Nb5Ga2Sb (I4/mcm) | r2SCAN | density of states at the Fermi energy including spin-orbit interaction: 0.20 per eV per atom
InSnSe3 (P-31m) | r²SCAN+rVV10 | electric field gradient Vzz at In: -2.05 ×10²¹ V/m² | In-site field-gradient asymmetry parameter: 0.00 | magnitude of the In quadrupole coupling constant: 38.2 MHz | highest NQR transition frequency for In: 6.36 MHz | electric field gradient Vzz at Sn: -10.9 ×10²¹ V/m² | Sn-site field-gradient asymmetry parameter: 0.00